When the reaction SnH4(g) + H* → SnH3* + H2(g) (exchange with a surface group; the molecule's Sn atom gives one of its own H atoms to the leaving group, and takes the surface's) at a surface Si atom on H-terminated Si(110) (A = 1.25 nm² per surface cell) is calculated with transition-state theory on rev-vdW-DF2//r²SCAN+rVV10 (remark: not checked against measurements), the base-10 logarithm of the per-site rate (s⁻¹, per free site) of barrier crossing from the gas at 1 Torr and 400 °C is -8.2, the base-10 logarithm of the per-site rate (s⁻¹, per free site) of barrier crossing from the gas at 1 Torr and 600 °C is -5.2, the base-10 logarithm of the per-site rate (s⁻¹, per free site) of barrier crossing from the gas at 1 Torr and 800 °C is -3.3 and the base-10 logarithm of the per-site rate (s⁻¹, per free site) of barrier crossing from the gas at 1 Torr and 1000 °C is -1.9.
We ran transition-state theory on HSE06-D3(BJ)//r²SCAN+rVV10 with a ωB97M-V cluster correction on the etch step (*O)3SiF + HF(g) → (*O)2SiF2 + *OH (HF breaking the Si-O back bond) on a-SiO<sub>2</sub> (1.4 free OH nm⁻²) (reacting Si: initial d(Si-F) = 1.58 Å, d(Si-O) = 1.63, 1.63, 1.65 Å, 1.65 Å bond broken, 1.45 nm² supercell) (remark: r2SCAN+rVV10 missed its lab check on barriers; one patch of a glass that a learned potential made; one site of one small amorphous model; other bonds change too; the surface is metastable, as it has a lower form) and found that its log10 reaction rate (s⁻¹ per free site, from gas, 1 Torr, 25 °C) is -11.1, its log10 reaction rate (s⁻¹ per free site, from gas, 1 Torr, 250 °C) is -5.3, its log10 reaction rate (s⁻¹ per free site, from gas, 1 Torr, 600 °C) is -2.2, its log10 of the rate constant in s⁻¹ for reaction from the adsorbed state at 25 °C is -9.8, its log10 of the rate constant in s⁻¹ for reaction from the adsorbed state at 250 °C is -0.3 and its log10 of the rate constant in s⁻¹ for reaction from the adsorbed state at 600 °C is 4.7.
When the etch step (*Ge)SiH2F + H2O(g) → *GeH + SiH2F(OH)(g) (H2O breaking the last Si-Ge back bond) on Ge(111), with one H on each top Ge atom (1.25 nm² cell) is calculated with transition-state theory on HSE06-D3(BJ)//r²SCAN+rVV10 with a CCSD(T) cluster correction (remark: r2SCAN+rVV10 missed its lab check on barriers), the log10 reaction rate (s⁻¹ per free site, from gas, 1 Torr, 25 °C) is -15.0, the log10 reaction rate (s⁻¹ per free site, from gas, 1 Torr, 250 °C) is -8.0, the log10 reaction rate (s⁻¹ per free site, from gas, 1 Torr, 600 °C) is -4.2, the log10 of the rate constant in s⁻¹ for reaction from the adsorbed state at 25 °C is -7.0 and the log10 of the rate constant in s⁻¹ for reaction from the adsorbed state at 250 °C is 1.1.
We ran transition-state theory on HSE06-D3(BJ)//r²SCAN+rVV10 with a ωB97M-V cluster correction on the etch step (*N)SiF3 + H2(g) → *NH + SiHF3(g) (H2 breaking the last Si-N back bond; once the site has reacted with 2 HF; the site also has a dative bond) on β-Si<sub>3</sub>N<sub>4</sub>(0001) with 6.0 × 10¹⁴ NH<sub>2</sub>/cm² and 6.0 × 10¹⁴ NH/cm² (simulation cell of 1.50 nm²) (remark: r2SCAN+rVV10 missed its lab check on barriers; the reference surface relaxed to a lower form) and found that its log10 reaction rate (s⁻¹ per free site, from gas, 1 Torr, 25 °C) is -31.3, its log10 reaction rate (s⁻¹ per free site, from gas, 1 Torr, 250 °C) is -16.4 and its log10 reaction rate (s⁻¹ per free site, from gas, 1 Torr, 600 °C) is -8.5.
When the etch step (*Si)2(*SiH)GeH + H2O(g) → (*Si)2GeH(OH) + *SiH2 (H2O breaking the Ge-Si dimer bond) on Si<sub>0.5</sub>Ge<sub>0.5</sub>(100)-(2×1) slab with every dimer atom bonded to a single H (initial bond lengths at one Ge site: Ge–H 1.54 Å, Ge–Si 2.40, 2.41, 2.44 Å, cell area 1.22 nm²) is calculated with transition-state theory on r²SCAN+rVV10 (remark: this method missed its lab check on barriers; one random arrangement of the alloy), the log10 of the rate per empty site in s⁻¹ for gas-phase reactant at 1 Torr crossing the barrier at 25 °C is -20.1, the log10 of the rate per empty site in s⁻¹ for gas-phase reactant at 1 Torr crossing the barrier at 250 °C is -10.2, the log10 of the rate per empty site in s⁻¹ for gas-phase reactant at 1 Torr crossing the barrier at 600 °C is -4.8, the log10 of the rate constant (s⁻¹) from the adsorbed state at 25 °C is -14.5 and the log10 of the rate constant (s⁻¹) from the adsorbed state at 250 °C is -3.2.